Calculated properties

* reaction 4 Pt(s) + Si2H6(g) → 2 Pt2Si(s) + 3 H2(g): RPBE//rev-vdW-DF2 (remark: not checked against measurements) electronic contribution to the reaction energy -4.37 eV, thermodynamic driving force as ΔG of reaction at 200 °C, each gas at 1 bar -5.34 eV, thermodynamic driving force as ΔG of reaction at 300 °C, each gas at 1 bar -5.51 eV, thermodynamic driving force as ΔG of reaction at 400 °C, each gas at 1 bar -5.69 eV
* reaction in which H2O2 in water oxidizes the gallium–phosphorus bond of the GaP model cluster GaCl2(H2O)-PH2, 3 further explicit waters, etchant at 1 mol/L, multistep oxidation: LC-ωPBE-D3(BJ)/SMD//B3LYP-D4 (remark: this method missed its lab check; the change with temperature is unreliable; B3LYP-D4 and ωB97M-V disagree, so the saddle may be misplaced; the metal has fewer neighbors than in many solids, so may react far more easily than its film; the metal may hold too few waters; ωB97M-V's barriers on metals are below measured ones) log10 of the Eyring rate constant per bond (s⁻¹) at 80 °C and 1 M etchant -5.8
* scandium-doped Hf0.75Zr0.25O2, monoclinic P21/c polymorph, 12.5% cation-site substitution, 3.12% of O sites vacant as compensation, stress-free, one quasi-random Hf21Zr7Sc4O62 cell: HSE06 (remark: not checked against measurements) shortest pseudocubic lattice parameter 5.148 Å, intermediate edge length of the pseudocubic cell 5.163 Å, length of the longest pseudocubic cell edge 5.300 Å
* fluorinated monoclinic HfO2(001), with 7.6 bridging F per nm², surface Hf atom (bonded to 4 O and 2 F, and to O of the adsorbate; 1.1 Å below the adsorbate-free surface's top heavy atom) beside adsorbed atomic O, coverage 0.95 per nm²: r²SCAN ΔSCF on r²SCAN+rVV10 geometries (remark: its lab check passed, but had no case like this; one of several forms of this termination; the surface is metastable, as it has a lower form; less sure for a transition metal in a compound) Hf 4f7/2 binding energy shift relative to the substrate peak 0.50 eV, initial-state contribution to the substrate-referenced hafnium 4f7/2 binding-energy shift 0.15 eV, final-state (screening) contribution to the Hf 4f7/2 binding energy shift from the substrate line 0.35 eV
* Os/Cu(111) (single adatom): transition-state theory on PBEsol with r²SCAN+rVV10's prefactor (remark: the same calculation in r2SCAN+rVV10 missed its lab check on barriers; only a scale, as the barrier is under 3 kT) rate constant k_hop(25 °C) per path, easiest direction 1.9e+11 s⁻¹, rate constant k_hop(100 °C) per path, easiest direction 2.9e+11 s⁻¹, rate constant k_hop(250 °C) per path, easiest direction 4.5e+11 s⁻¹, rate constant k_hop(400 °C) per path, easiest direction 5.8e+11 s⁻¹
* oxygen-vacancy–nitrogen complex near the interface of an amorphous SiO2 film on amorphous InGaZnO4, 5.6 Å into the amorphous SiO2 from interface 1: TASK (remark: one site in one model; shallow levels aren't counted; includes a wider rearrangement of the stack; a charge that is stable in HSE06 wasn't tried in r2SCAN) stable defect charge at EF − EV = 0, with EV that of a-InGaZnO4 3 e, equilibrium defect charge in the n-type limit, EF = EC of amorphous InGaZnO4 -1 e
* gaseous AlMe2(tBu), name: (tert-butyl)dimethylaluminium: binary-encounter-Bethe (BEB) theory on Hartree-Fock orbitals with an ωB97M-V threshold (remark: this method missed its lab check) maximum total electron-impact ionization cross section 20.0 Å²
* amorphous HfO2 on amorphous Al2O3, O atom (bonded to 2 Al at 1.74 to 2.12 Å and 1 Hf at 1.99 Å; 0.5 Å into the amorphous Al2O3 from the interface) in a stack: PBEsol ΔSCF on HSE06 geometries (remark: atoms' shifts narrowly missed their lab check; one small model of the interface) O 1s core-electron binding energy shift (ΔCEBE), with the a-Al2O3 interior average set to zero 0.07 eV, O 1s BE shift due to initial-state effects, relative to the average BE inside the a-Al2O3 layer 0.43 eV, core-hole screening contribution to the O 1s shift with respect to the average line in the interior of the amorphous Al2O3 -0.36 eV